Computed values

At the r2SCAN-D4//ωB97X-D3(BJ) level, the reactant complex of the gas-phase reaction Ru(acac)2(CO) + SiH3NHSiH3 → RuH(N(SiH3)2)(acac)2(CO) (singlet; second reactant: a molecular model of an imide bridge; surface modeled: silicon nitride; acac: acetylacetonate) (remark: not checked against measurements) shows a ΔH_298 with respect to the isolated reactants of -99.4 kJ mol⁻¹. According to HSE06-D3(BJ) on r2SCAN+rVV10 geometries, a bilayer of GaSe-type Ga2SSe (Se-Ga-Ga-S from the bottom) on SnS2 in AbC BaaB stacking (site order bottom to top, uppercase = anion, coherently strained layers) (remark: not checked against measurements; sensitive to the layer spacing, which this method didn't relax) has an energy relative to AbC AccA stacking of 8.42 meV per unit cell. At the r2SCAN meta-GGA level, an O atom (of a hydroxyl; neighbours Zn at 1.90 Å (which has 4 O), In at 2.14 Å (5 O); H at 0.972 Å; 0.97 Å from the defect) at interstitial H (charge +1; as a hydroxyl; nearest metals Zn at 2.5 Å, In at 2.7 Å, Zn at 3.0 Å, Zn at 3.1 Å and Ga at 3.4 Å) in low-density amorphous structure of InGaZnO4 at 5.24 grams per cubic centimetre (remark: not checked against measurements; a learned potential made the glass; includes a lasting rearrangement of the glass; without the cell's charged background, about 0.2 eV higher per unit of positive charge; with the core hole its sign may differ) shows an initial-state O 1s core-level binding energy shift relative to the O average in the defect-free film of 0.24 eV and a ΔE_B(O 1s, initial state) with respect to the same site in the defect-free cell of 0.84 eV. At the r2SCAN+rVV10 on r2SCAN geometries level, an extra iron atom in organosilicate glass (SiCOH) in which every Si bears one methyl group (E_F − E_VBM = E_g/2) (remark: not checked against measurements; the glass is a bond-switching model; a higher charge may be more stable) shows a lowest-energy charge state of 1 e. At the TASK on r2SCAN geometries level, beryllium-doped AlP (F-43m) with a dopant concentration of 7.6×10²⁰ atoms/cm³ (3.12% of the aluminum replaced) (periodically repeated neutral dopants, lattice constants fixed at the undoped r2SCAN values, no SOC) (remark: the same calculation in HSE06 missed its lab check) shows a computed shift in band-gap energy when the undoped host is given as many holes, balanced by a uniform negative background charge of 0.030 eV, a hole optical mass in the jellium-doped pure host at equal carrier density of 0.633 m0 and an unscreened plasma energy of the pristine host with as many holes and a uniform compensating background charge of 1.29 eV. At the DD-PBE0 on HSE06 geometries level, Co on Ga's site in zinc-blende GaAs (space group F-43m) (charge -1, spin 3/2, about Td symmetry, nucleus: Ga with 4 As at 2.45 to 2.46 Å, 6.94 Å from the atom with the most spin, mean of 12 alike) (remark: the isotropic part lacks core polarization) shows a Fermi contact term for ⁶⁹Ga of -0.69 MHz and a ⁶⁹Ga anisotropic hyperfine parameter b (A∥ = a + 2b) of 0.05 MHz. At the optB86b-vdW level, an antiparallel bilayer of CdI2-type ZnBr2 on GaSe sliding from AbbA BaC to AbbA CbA stacking (site order bottom to top, uppercase = anion, coherently strained layers) (remark: not checked against measurements; sensitive to the choice of valence shells) shows an interlayer binding energy (in AbbA CbA stacking) of 17.60 meV/Å², a sliding barrier out of AbbA CbA stacking of 13.56 meV per unit cell, a sliding barrier per area (out of AbbA CbA stacking) of 1.108 meV/Å², an energy barrier for sliding out of AbbA BaC stacking of 11.97 meV per unit cell and a peak interlayer shear stress (out of AbbA CbA stacking) of 251 MPa. According to r2SCAN ΔSCF on HSE06 geometries, an N atom (bonded to 3 Si at 1.73 to 1.88 Å; 3.5 Å from the defect's centre; 3.7 Å into the amorphous Si3N4 from the interface at the metal face (0001) of Al0.25Ga0.75N) at an N vacancy (charge -1; 5.3 Å into the amorphous Si3N4 from the interface at the N face (000-1) of Al0.25Ga0.75N) in a stack of Si3N4/Al0.25Ga0.75N structure with polar interfaces (remark: atoms' shifts narrowly missed their lab check; one small model of the interface; includes this model's interface dipole) has a N 1s core-level shift relative to the mean binding energy inside defect-free Al0.25Ga0.75N of -0.42 eV. At the optB88-vdW//rev-vdW-DF2 level, the reaction Rh(acac)(cod)* + O* → Rh(acac)* + cyclo[CH(O)CH2CH2CHCHCH2CH2CH]* on Rh(111) precovered with 7.6 O per nm² (1.57 nm² cell, acac: acetylacetonate, cod: 1,5-cyclooctadiene) (remark: the same calculation in rev-vdW-DF2 missed its lab check on clean surfaces' barriers; the layer rearranges into a higher form than its reference, and a lower one may exist; the layer has a lower arrangement that the search missed; the barrier may be too high, as the path starts above the reactants' lowest state; the search may have missed a lower arrangement of the layer; the barrier may be too low, as DFT didn't follow the whole path; DFT didn't follow the whole path) shows an activation barrier with respect to the separately adsorbed reactants of 4.01 eV. According to ωB97M-V//r2SCAN+rVV10, the ligand transfer F* + HBr → Br* + HF, which hands Br to a top In atom (originally bonded to 6 F) on (01-12) surface of InF3 (1.17 nm² slab cell) (remark: not checked against measurements) has an energy of the most stable bound state found, relative to the separated reactants of -1.54 eV and a ΔE from the most strongly bound state found to the isolated products of 1.03 eV. According to HSE06 hybrid DFT, F at an interstitial site in amorphous In-Ga-Zn oxide (In:Ga:Zn = 1:1:2 at. ratio) (site where it relaxes to a fluoride ion in the -1 charge state, F coordinated to Zn (2.01 Å) and In (2.15 Å), Fermi level at the CBM, relative to ½F2) (remark: a learned potential made the glass; not checked against measurements; one site in one model; includes a lasting rearrangement of the glass) has a charged-state formation energy (q = -1) of -3.56 eV. At the HSE06 hybrid DFT level, Ba on Mg's site in Mg3CdTe4 (space group P-43m) (an ordered alloy) (remark: this charge state isn't settled) shows a nearest-neighbor Ba-Te distance (charge state 0) of 3.26 Å and a Ba off-site displacement, q = 0 of 0.07 Å. According to optB88-vdW//rev-vdW-DF2, the reaction Al(N(CH3)2)2(iPr-amd)* → Al(N(CH3)2)2* + iPr-amd* on Al-terminated Ni2Al3(10-11) (iPr-amd: N,N'-diisopropylacetamidinate) (remark: the same calculation in rev-vdW-DF2 missed its lab check) has an activation energy from the adsorbed reactant of 1.24 eV and a transition-state level on the energy profile, with the gas-phase reactant as zero of -1.37 eV. At the r2SCAN+rVV10 level, a C atom (bonded to H and 2 C) of intact adsorbed 2,2,6,6-tetramethyl-3,5-heptanedione (enol) on Al2O3 (amorphous, 7.2 surface OH per nm²) (adsorbate coverage of 0.45 per nm²) (remark: one small patch, and a learned potential made the glass; the surface is metastable, as it has a lower form) shows a C–H bond length of 1.08 Å, a length of the shortest carbon–carbon bond of 1.38 Å, a length of the longest carbon–carbon bond of 1.42 Å and a height along the surface normal, measured from the adsorbate-free slab's topmost heavy atom of 1.6 Å. According to r2SCAN ΔSCF on r2SCAN+rVV10 geometries, a C atom (bonded to 3 H and C; 3.8 Å above the adsorbate-free surface's top heavy atom; one of 2 alike) of intact adsorbed SiH3(NiPr2) on bare (-111) surface of monoclinic HfO2 (adsorbate coverage of 0.76 per nm²) (remark: its lab check passed, but had no case like this; at best metastable, as a reacted form is lower) has a C 1s BE (vs. E_vac of the adsorbate-free surface, one-point calibration to experiment) of 289.70 eV. According to r2SCAN+rVV10, the reaction ZnEt* → Zn* + Et* (further dissociation; following ZnEt2 → ZnEt* + Et*; the grafted Zn is bonded to three Ta of the surface) on uncovered Ta(110) surface (in-plane supercell area 1.23 nm²) has a Bader charge on the reacting Ta atom in the transition state of 0.31 e, a Bader charge on the reacting Zn atom in the transition state of -0.09 e and a Bader charge on the reacting C atom in the transition state of -0.48 e.